Calculated properties

The (10-10) surface of Bi2AsSe (space group R-3m) (10.6 Å film) was studied in HSE, where its work function equals 4.15 eV.
SrMg4Pd2 (space group P4_2/mnm) was studied in r²SCAN+SOC, where its density of electronic states g(E) within roughly 0.4 eV on either side of the Fermi level equals 0.404 states/eV per atom.